First-principles data

| formula | space group | system | method | remark | result | experimental value |
|---|---|---|---|---|---|---|
| Sn2GeSeTe2 | P3m1 | (11-20) surface, 8.5 Å film | HSE06@PBE | - | calculated band gap 0.89 eV | - |
| InGaSSe | R3m | I substituting for S (next to 3 In), 1 in 8 | PBE0 | doubtful | calculated maximum bandgap in the neighbourhood of the Fermi energy 1.089 eV; total spin moment per cell 0.250 Bohr magnetons; largest atomic spin magnetic moment 0.016 Bohr magnetons | - |
| Ca1 Mn5 S6(100) slab | C2/m | film 11.1 angstroms in thickness | GGA-PBE | not the ground state | mean density of states in a window of roughly ±0.2 eV centred on E_F 0.443 states/eV per atom; spin polarization around the Fermi energy 5.38 %; largest atomic spin magnetic moment 4.164 Bohr magnetons | - |
| Pd2Si | Fm-3m | Cu substituting for Pd, 1 in 16 | GGA-PBEsol | doubtful: the average over energy may be far from the value at the Fermi level itself, and can even change the other way | mean density of states in a window of roughly ±0.4 eV centred on E_F 0.459 states/eV per atom | - |
| S2 Se2 Ta1 W1 | P3m1 | Sb-for-Se substitution (Sb_Se) (site 1 of 4), substituted fraction x = 1/12 | LDA | doubtful: the average over energy may be far from the value at the Fermi level itself, and can even change the other way | mean density of states in a window of roughly ±0.4 eV centred on E_F 0.367 states/eV per atom | - |
| Al2 Bi1 Sb1 | R3m | Te-for-Sb substitution (Te_Sb), substituted fraction x = 1/7 | LDA | - | calculated maximum bandgap in the neighbourhood of the Fermi energy 0.488 eV; calculated energy gap between occupied and unoccupied states 0.000 eV | - |
| rocksalt CdS | - | - | GGA-PBE | - | calculated band gap 0.23 eV | CdS (greenockite, P63mc): band gap 2.4 eV |
| AgCu2Sn | P21/m | (010) surface, 8.9 Å film | WC | doubtful: it includes the strain energy of another functional's geometry | E_surf 0.97 J/m2 | - |
| O4 Pt1 Ru1(100) slab | Cmmm | film 6.4 angstroms in thickness | MACE-MPA-0 (machine-learned potential) | - | E_surf 0.91 J/m2 | - |
| Ge1 N2 O1 Si1(010) slab | Cc | film 8.5 angstroms in thickness | GGA-PBEsol | - | electron affinity χ 4.25 eV | - |
| Ge1 Si1 W1 | I4mm | Sb-for-Ge substitution (Sb_Ge), substituted fraction x = 1/9 | r²SCAN | - | mean density of states in a window of roughly ±0.4 eV centred on E_F 0.170 states/eV per atom | - |
| ordered AlAs0.75P0.25 | P-43m | - | PET-OMat-S (machine-learned potential) | - | heat of formation -0.51 eV atom⁻¹ | - |
| Au1 Mg1 Y1 | P-62m | - | AM05 | - | mean density of states in a window of roughly ±0.4 eV centred on E_F 0.815 states/eV per atom | - |
| Pt1 Se1 Te1 | P3m1 | - | optB88-vdW | doubtful: it includes the strain energy of another functional's geometry | heat of formation -0.27 eV atom⁻¹ | - |
| tetradymite-type Sb2SeTe2 | - | 2D form, 3 ML | LDA | - | electron affinity χ 4.73 eV | - |
| Pt2Si | I4/mmm | - | WC | - | mean density of states in a window of roughly ±0.2 eV centred on E_F 0.253 states/eV per atom; mean carrier speed at the Fermi energy 10.54 10⁵ m/s | - |
| ReO3-type MoO3 | Pm-3m | - | RPBE | doubtful | mean density of states in a window of roughly ±0.4 eV centred on E_F 0.226 states/eV per atom | - |
| ordered Cs0.5K0.5F | P4/mmm | - | r2SCAN+D3(BJ) | doubtful | hole effective mass (harmonic mean over directions) 1.590 m_0 | - |
| SrCaH4 | Pmc21 | - | PET-MAD-S 1.6 (machine-learned potential) | - | bulk modulus K 42 GPa | - |
| Sn3C2Ge | P3m1 | B substituting for C (site 1 of 4), 25% B | rev-vdW-DF2 | - | mean density of states in a window of roughly ±0.4 eV centred on E_F 0.179 states/eV per atom | - |
| 2H-SiC | P63mc | (10-10) surface, 13.3 Å film, hydrogen-capped | r2SCAN+D4 | - | electron affinity χ 2.11 eV | - |
| Ba1 O4 Ru1 Sr1 | I4mm | - | GGA-PBEsol | - | mean density of states in a window of roughly ±0.4 eV centred on E_F 0.480 states/eV per atom | - |
| Al2 Bi2 Cl8 Cu2 S3 | P63/m | Sn-for-Bi substitution (Sn_Bi), substituted fraction x = 1/4 | PET-OMat-S (machine-learned potential) | doubtful: it includes the strain energy of another functional's geometry | substitution energy E_sub 0.04 eV | - |
| rhombohedral Bi2Se3 | - | 2D form, 2 ML | r2SCAN+D3(BJ) | - | E_vac − E_VBM 5.78 eV | - |